{"formula": "O5V2", "sg": "Pmc2_1", "xc": "DFT-r2SCAN", "Debye average elastic wave velocity (vm) [km s⁻¹]": 2.74, "max. P-wave velocity VP over all directions [km s⁻¹]": 7.66, "minimum sound velocity over all directions [km s⁻¹]": 1.69, "polycrystalline specific acoustic impedance ρv_L [MRayl]": 14.2, "minimum lattice thermal conductivity at room temperature (Cahill model) [W/(m K)]": 0.88}